Simulation summary

Crystal	Space group	System	Theory	d_min(Sb–Se), q = 0 [angstrom]	Displacement of Sb from the lattice site in charge state 0 [angstrom]
MgZn7Se8	F-43m	Sb on Mg's site, an ordered alloy	r2SCAN	2.73	0.89